Calculations on Ti2SnGeO8 in Immm with MACE-MPA-0 (machine-learned potential) yield a ΔH_f of -2.47 eV per atom.